Simulation summary

With LAK, we obtain for the hydrogen interstitial in an orthorhombic Hf$_{0.5}$Zr$_{0.5}$O$_2$ capacitor with W(001) electrodes (1.4 Å from the electrode's outer plane at interface 1, 7.5×10¹³ per cm²) (remark: one site in one model) a defect-to-electrode electron transfer (Bader charge analysis) of -0.46 and a net Bader charge of the H atom of -0.65 e.